Simulation summary

CaHf2Pt3 (space group P4/mmm, No. 123) by PET-OMat-S (machine-learned potential) → lowest zone-center optical phonon frequency (negative if imaginary) 39.20 cm-1
K2CdSnCl6 (space group R3, No. 146) by PET-OMAD-S (machine-learned potential) → lowest zone-center optical phonon frequency (negative if imaginary) 48.52 cm-1